Computed values

Crystal & Space group & System & Theory & K0 [GPa] \\
\hline
hexagonal Pr-Pt-Pd-Mg compound PrPtPdMg & P6₃mc & - & PET-OMat-S (machine-learned potential) & 87 \\
cubic cobalt copper phosphide CoCuP & F-43m & on the lattice of CoCuAs & GGA-PBEsol & 96 \\